Calculated properties

We ran PBEsol on rescaled r²SCAN geometries on a free-standing 1.22 nm diameter [0001] nanowire of Cu2Al3 (P-3m1) (40 atoms per repeat, as Al24Cu16, 300 K, current along the wire) (remark: not checked against measurements) and found that its G_ball is 6.95 G₀, its ballistic conductance per unit cross-sectional area is 0.463 ×10¹⁵ S/m², its specific ballistic conductance (G/A) divided by its bulk value is 0.809 and its CRTA conductivity divided by the bulk value at identical τ is 0.370.